At the r²SCAN level, Ag3BiS2Te2 [C2] shows an average nearest-neighbor distance at the 2-coordinate Bi site of 2.598 Å.